Calculated properties

## In$_2$Al$_5$As$_7$ (space group Cm, no. 8), neutral aluminum vacancy (site 5 of 5), 42-atom cell, μ$_i$ = μ$_i$(pure element)
r2SCAN+D4 results
formation energy E$_f$: 4.52 eV

## TiPt$_6$Ga (space group P4/mmm, no. 123), neutral platinum vacancy (next to 8 Pt and 4 Ti), 32-atom cell, μ$_i$ = μ$_i$(pure element)
HSE06 hybrid DFT results
remark: doubtful: it includes the strain energy of another functional's geometry
formation energy E$_f$: 2.07 eV

## In$_6$AlSb$_7$ (space group I$\bar{4}$m2, no. 119), neutral indium vacancy (site 2 of 3), 28-atom cell, μ$_i$ = μ$_i$(pure element)
PET-MAD-S 1.6 (machine-learned potential) results
formation energy E$_f$: 2.94 eV

## V$_4$MoAl (space group P4/mmm, no. 123), neutral carbon at an interstitial site, 24-atom cell, μ$_i$ = μ$_i$(pure element)
r2SCAN-L results
remark: doubtful: it includes the strain energy of another functional's geometry
formation energy E$_f$: 0.24 eV

## TaNb$_5$C$_3$ (space group R3, no. 146), neutral antisite niobium on the tantalum sublattice, 36-atom cell, μ$_i$ = μ$_i$(pure element)
PET-OMAD-S (machine-learned potential) results
formation energy E$_f$: 0.20 eV

## TaVPt6 (space group P4/mmm), neutral Ta-on-Pt antisite (next to 8 Pt and 4 V), 32-atom cell, from the pure elements
r2SCAN+rVV10 results
formation energy E$_f$: 0.31 eV

## Ti2MoRu (space group P4/mmm), neutral Ti vacancy, 32-atom cell, from the pure elements
r2SCAN meta-GGA results
formation energy E$_f$: 3.86 eV

## Ir$_2$CoPt (space group R3m, no. 160), neutral cobalt vacancy, 36-atom cell, μ$_i$ = μ$_i$(pure element)
MACE-MPA-0 (machine-learned potential) results
formation energy E$_f$: 1.57 eV

## MgRuIrGe (space group F$\bar{4}$3m, no. 216), neutral antisite iridium on the ruthenium sublattice, 32-atom cell, μ$_i$ = μ$_i$(pure element)
r2SCAN meta-GGA results
formation energy E$_f$: -0.47 eV

## Mo$_4$S$_5$Te$_3$ (space group Pm, no. 6), neutral antisite molybdenum on the tellurium sublattice (site 1 of 3), 24-atom cell, μ$_i$ = μ$_i$(pure element)
HSE06+D3(BJ) results
remark: doubtful: it includes the strain energy of another functional's geometry
formation energy E$_f$: 4.61 eV

## Mo$_2$V$_2$S$_5$Te$_3$ (space group P3m1, no. 156), neutral tellurium vacancy (site 1 of 3), 36-atom cell, μ$_i$ = μ$_i$(pure element)
r2SCAN meta-GGA results
remark: doubtful: it includes the strain energy of another functional's geometry
formation energy E$_f$: 1.50 eV

## Sc$_4$SnC$_2$Se (space group P$\bar{6}$m2, no. 187), neutral scandium vacancy (site 2 of 2), 32-atom cell, μ$_i$ = μ$_i$(pure element)
r2SCAN+SOC results
remark: doubtful: it includes the strain energy of another functional's geometry
formation energy E$_f$: 5.89 eV

## BaCuBiTe$_3$ (space group P$\bar{1}$, no. 2), neutral copper vacancy, 36-atom cell, μ$_i$ = μ$_i$(pure element)
HSE06 hybrid DFT results
remark: doubtful: it includes the strain energy of another functional's geometry
formation energy E$_f$: 0.98 eV

## RbScTl$_2$I$_6$ (space group R3, no. 146), neutral antisite scandium on the thallium sublattice (site 2 of 2), 30-atom cell, μ$_i$ = μ$_i$(pure element)
BLYP results
remark: doubtful: it includes the strain energy of another functional's geometry
formation energy E$_f$: 0.15 eV

## Sn$_4$SeTe$_3$ (space group P2/c, no. 13), neutral antisite tellurium on the selenium sublattice, 32-atom cell, μ$_i$ = μ$_i$(pure element)
DFT (PBEsol) results
formation energy E$_f$: 0.30 eV

## TlPdF$_3$ (space group Pm$\bar{3}$m, no. 221), neutral antisite thallium on the palladium sublattice, 40-atom cell, μ$_i$ = μ$_i$(pure element)
HSE06 hybrid DFT results
remark: doubtful: it includes the strain energy of another functional's geometry
formation energy E$_f$: -3.47 eV

## Ti$_2$Rh$_5$Si (space group Pbam, no. 55), neutral titanium vacancy, 32-atom cell, μ$_i$ = μ$_i$(pure element)
HSE06 hybrid DFT results
remark: doubtful: it includes the strain energy of another functional's geometry
formation energy E$_f$: 4.49 eV

## CoPt2Al4 (space group R-3m), neutral Pt vacancy, 28-atom cell, from the pure elements
r2SCAN+rVV10 results
formation energy E$_f$: 3.73 eV

## NbTi2Si3C6 (space group P3m1), neutral Nb vacancy, 48-atom cell, from the pure elements
AM05 results
remark: doubtful: it includes the strain energy of another functional's geometry
formation energy E$_f$: 4.21 eV

## Co$_6$ZrSi$_4$ (space group P$\bar{6}$m2, no. 187), neutral hydrogen at an interstitial site, 33-atom cell, μ$_i$ = μ$_i$(pure element)
PET-OMat-S (machine-learned potential) results
formation energy E$_f$: 0.45 eV

## Pt$_3$Ag (space group P$\bar{6}$m2, no. 187), neutral carbon at an interstitial site, 36-atom host supercell, Pt-rich regime
r2SCAN meta-GGA results
formation energy E$_f$: 1.42 eV

## Ge$_2$Si$_{13}$C (space group Cm, no. 8), neutral silicon vacancy (site 10 of 13), 32-atom cell, μ$_i$ = μ$_i$(pure element)
r2SCAN meta-GGA results
remark: doubtful: it includes the strain energy of another functional's geometry
formation energy E$_f$: 3.08 eV

## Ti7TaC4 (space group R3m), neutral N interstitial, 24-atom cell, from the pure elements
r2SCAN+SOC results
remark: doubtful: it includes the strain energy of another functional's geometry
formation energy E$_f$: -4.25 eV

## Sc$_3$Ir$_2$CoSn$_3$ (space group P$\bar{6}$2m, no. 189), neutral tin vacancy, 27-atom cell, μ$_i$ = μ$_i$(pure element)
r2SCAN+rVV10 results
remark: doubtful: it includes the strain energy of another functional's geometry
formation energy E$_f$: 3.07 eV